Computed values

At the transition-state theory on r²SCAN+rVV10 level, a single Pb adatom on Ta(110) (remark: this method missed its lab check on barriers; only a scale, as the barrier is under 3 kT) shows a Γ<sub>hop</sub> per path in the easiest direction at 250 °C of 4e+10 s⁻¹ and a Γ<sub>hop</sub> per path in the easiest direction at 400 °C of 7.4e+10 s⁻¹.
At the PBEsol on HSE06 geometries level, the nitrogen–indium complex (N<sub>O</sub>–In<sub>Hf</sub>) in monoclinic hafnia (charge -1, spin 1/2, on the O site with 3 Hf at a mean 2.08 Å, about C1 symmetry, nucleus: In with 1 N at 2.11 Å and 5 O at 2.11 to 2.26 Å, part of the defect, 2.11 Å from the atom with the most spin) (remark: this charge is never the stable one) shows a NQCC of ¹¹⁵In of -173 MHz and a Voronoi spin population of the atom of -0.001 electrons.
At the r²SCAN with semicore states level, a Ga atom (bonded to 4 O at 1.83 to 1.86 Å) (the higher in coupling of 2 such) in amorphous oxide of Ga and Zn in the atomic ratio 5:1 (defect-free, quenched sample 6) (remark: such values missed their lab check; a learned potential made the glass) shows a nuclear quadrupole coupling constant C_Q of ⁷¹Ga of 12.5 MHz.
According to binary-encounter-Bethe (BEB) theory on G0W0 levels//ωB97X-D3(BJ), gaseous Al(CH2SiMe3)Cl2 (name: dichloro(trimethylsilylmethyl)aluminium) (remark: not checked against measurements) has an E(σ<sub>max</sub>) for electron-impact ionization of 68 eV.
At the DFT-r2SCAN level, substitutional N on an O site with added H near the amorphous Al<sub>2</sub>O<sub>3</sub>/amorphous In<sub>3</sub>GaZn<sub>2</sub>O<sub>8</sub> interface (0.1 Å into the amorphous In3GaZn2O8 from interface 1) (remark: one site in one model; includes a wider rearrangement of the stack; an unsure charge correction; its depth differs with its charge; the passivant doesn't stay bonded at the defect; not checked against measurements) shows an energy gain on capture of a free H atom (positive if bound) without change of the charge state +4 of 3.12 eV, an energy gain on capture of a free H atom (positive if bound) without change of the charge state +3 of 2.57 eV and an energy required to remove the H atom to a free atom, with the Fermi level at midgap of amorphous In<sub>3</sub>GaZn<sub>2</sub>O<sub>8</sub> of 3.56 eV.
According to RPBE on r²SCAN geometries, substitutional Sb on the Ti site in amorphous Ti<sub>42</sub>Si<sub>8</sub>N<sub>50</sub> (mean over sites) (remark: not checked against measurements; a learned potential made the glass; some hops differ from the host atom's; sites were chosen for an easy hop of the host's atom) has a binding energy to a neighboring Ti vacancy (positive = attractive) of 0.21 eV.
At the B2GP-PLYP-D3(BJ)//ωB97X-D3(BJ) level, dissociative attachment of an electron to the isolated 1:1 tetrahydrofuran adduct of Pt(CO)<sub>2</sub> to give the Pt(CO)<sub>2</sub>⁻ anion and free THF (thf: tetrahydrofuran) (remark: not checked against measurements) shows a thermochemical threshold at 0 K of -0.49 eV.
At the PBEsol ΔSCF on r²SCAN+rVV10 geometries level, an O atom (in C3NiO3; bonded to C; O-C 1.13 Å) of the adsorbed product of the step Ni(CO)4 → Ni(CO)3* + CO* on bare Pt(111) surface (coverage 0.94 per nm²) (remark: its lab check passed, but had no case like this; the program warned about the relaxation's electronic state; the product may have lower forms; a charge-transfer final state, so the main line may lie higher) shows a binding energy of the O 1s photoemission line (zero at the Fermi level, calibrated using one measured line) of 532.70 eV.